{"formula": "Zr_Mo in MoSi2(110) (tetragonal, Mo/Si termination, site depth 0.1 Å)", "xc": "rev-vdW-DF2", "height of Zr relative to the top atomic plane of the clean surface [Å]": 0.32, "deviation of the zirconium atom from the regular lattice position [Å]": 0.42, "nearest-neighbor Zr–Si distance [Å]": 2.72, "net Bader charge of Zr [e]": 1.15, "greatest distance moved by a host atom [Å]": 0.10}
{"formula": "Si(111), with one H on each top Si atom", "case": "band of the Si-Si stretch of Si bonded to three C and Si (mixed with the motion of the slab's own bonds; one mode per cell) at the reacting site after the step Si-H* + SiMe3(NMe2) → Si-SiMe3* + HNMe2, 1.2 nm² cell", "xc": "r2SCAN+rVV10", "remark": "not checked against measurements; the product may have lower forms; less sure, as it couples to atoms that were held", "infrared intensity per cell for polarization perpendicular to the surface [km/mol]": 0.5}
{"formula": "alpha-Al2O3", "sg": "R-3c", "case": "Mg on Al's site next to Zr on Al's site, charge -1, spin 1/2, about C1 symmetry, nucleus: Al with 6 O at 1.80 to 2.00 Å, 3.27 Å from the atom with the most spin", "xc": "HSE06 hybrid DFT", "remark": "the isotropic part lacks core polarization", "smallest-magnitude principal component of A(²⁷Al) [MHz]": 14.3, "²⁷Al principal hyperfine constant Aii (middle in magnitude) [MHz]": 15.4, "aluminum-27 A-tensor principal value with the largest magnitude [MHz]": 17.2}
{"formula": "reaction Rh(EtCp)(cod)* → Rh(cyclo[CH2CH2CHCHCH2CHCHCH])(EtCp)* + H* on Rh(111) precovered with 1.3 (EtCp) per nm²", "case": "1.57 nm² cell, cod: 1,5-cyclooctadiene", "xc": "rev-vdW-DF2", "remark": "this method missed its lab check on clean surfaces' barriers; any barrier to entering the layer is left out", "apparent activation energy relative to the gas-phase reactant [eV]": -0.74}
{"formula": "α-cristobalite SiO2(101) with 4.9 single silanols per nm²", "case": "reaction O-AlEt2* + O3 → O-AlEt(OOOEt)* (oxidant's insertion; following O-H* + AlEt3 → O-AlEt2* + C2H6; the grafted Al is bonded to one O and one OH of the surface), 1.63 nm² cell", "xc": "transition-state theory on RPBE//r2SCAN+rVV10", "remark": "not checked against measurements; a barrierless path may exist; a lower path may exist; a spin crossing wasn't calculated; an electron probably moves on adsorption; its electronic state is in doubt; one determinant describes ozone poorly; the surface has already gained unpaired spins", "log10 of the rate coefficient in s⁻¹ for crossing the barrier out of the adsorbed state at 100 °C": 10.6, "log10 of the rate coefficient in s⁻¹ for crossing the barrier out of the adsorbed state at 200 °C": 11.0, "log10 of the rate coefficient in s⁻¹ for crossing the barrier out of the adsorbed state at 300 °C": 11.2, "log10 of the rate coefficient in s⁻¹ for crossing the barrier out of the adsorbed state at 400 °C": 11.3}
{"formula": "hydroxylated (001) surface of monoclinic HfO2 with 7.6 bridging OH groups per nm²", "case": "F atom (bonded to H, and to Hf of the surface; donating an H bond to O) of intact adsorbed HF, coverage 0.95 per nm²", "xc": "HSE06 ΔSCF on r2SCAN+rVV10 geometries", "remark": "its lab check passed, but had no case like this; at best metastable, as a reacted form is lower", "F 1s binding energy (referenced to the vacuum level of the adsorbate-free surface, calibrated to one measured line) [eV]": 691.29}
{"formula": "gaseous PH2F", "case": "name: fluorophosphine", "xc": "binary-encounter-Bethe (BEB) theory on G0W0 levels//ωB97X-D3(BJ)", "remark": "this method missed its lab check", "maximum total ionisation cross section by electron impact [Å²]": 5.13}
{"formula": "monoclinic zirconia", "case": "Sn at the Zr position (Sn_Zr), net spin 0 μB at charge 0 and 1 μB at charge -1", "xc": "HISS", "remark": "one charge is never the lowest (negative U); from an extrapolated curve; such barriers missed their lab check, and real ones can be far lower", "Eb,n (classical, CC diagram, q = 0 before capture) [eV]": 0.04, "nonradiative electron capture barrier in the Marcus approximation, charge state 0 before capture [eV]": 0.06}
{"formula": "SiO2/GaN(1-100)", "case": "Ga atom (bonded to 1 H at 1.54 Å and 3 N at 1.96 to 2.01 Å; bonded to the added H; 0.7 Å into the GaN from the interface) at an N vacancy with added 2 H (charge +1; 0.3 Å into the amorphous SiO2 from the interface) in a stack", "xc": "PBEsol ΔSCF on HSE06 geometries", "remark": "atoms' shifts narrowly missed their lab check; one small model of the interface; atoms move off their sites; a lower structure may be missing", "EB(Ga 2p, with defect) − EB(Ga 2p, same atom without defect) [eV]": 0.07, "initial-state term of ΔEB(Ga 2p) relative to the same atom in the defect-free model [eV]": 0.29, "final-state (screening) contribution to the Ga 2p binding energy shift relative to the same atom in the defect-free structure [eV]": -0.22}
{"formula": "hydrogenated amorphous silicon-carbon alloy (a-SiC:H) with 42 at.% H (model composition Si40C44H60)", "case": "one He atom, at one cell's bottleneck, in a ring of 13 Si and 13 C atoms, centred 1.23 Å from the nearest atom of the undisturbed glass, closest contact He to H 1.78 Å, at the transition state", "xc": "r2SCAN+rVV10", "remark": "the glass is a bond-switching model", "net Bader charge of the helium atom [e]": -0.03, "largest single-atom displacement of the glass network [Å]": 0.69, "deformation energy of the glass [eV]": 0.28}
{"formula": "HF adsorbed on Si-terminated HfSi(210) (axes b < c < a)", "xc": "rev-vdW-DF2", "remark": "this method missed its lab check on binding energies", "ΔG_ads (harmonic approximation, 200 °C, 10 Pa) [eV]": 0.38, "ΔG_ads (harmonic approximation, 300 °C, 10 Pa) [eV]": 0.59, "ΔG_ads (harmonic approximation, 400 °C, 10 Pa) [eV]": 0.80}
{"formula": "hexagonal Ru", "sg": "P6_3/mmc", "case": "Si on one Ru site paired with Cl displaced from the center of a second, vacant Ru site, 96-site cell, d_pair = 3.61 Å, site-to-site distance 3.79 Å, 2 host neighbors in common, CN(Cl–Ru) = 3", "xc": "RPBE on rescaled r2SCAN geometries", "remark": "the same calculation in r2SCAN missed its lab check on indium's pairs in Cu and Ag; may include binding to the vacancy beside Cl; the interaction reaches far, so further shells and periodic images may matter", "binding energy Eb (positive values indicate an attractive interaction) [eV]": -0.077}